Computed values

At the ωB97M-V with measured sublimation enthalpies level, the reaction 2/3 Al(CH3)3(g) + MoI4(g) → Mo(s) + 2/3 AlI3(g) + 2 CH3I(g) (remark: this method missed its lab check) shows a ΔH_r at 298 K of -1.94 eV.
At the ωB97M-V//PBE0-D3(BJ) level, the gas-phase reaction SbHMe2 → SbMe2 + H shows a bond dissociation enthalpy at 298 K of 276.2 kJ/mol, a reaction Gibbs free energy at 298 K and 1 bar of 243 kJ/mol, a reaction Gibbs free energy at 500 K and 1 bar of 220 kJ/mol and a reaction Gibbs free energy at 700 K and 1 bar of 196 kJ/mol.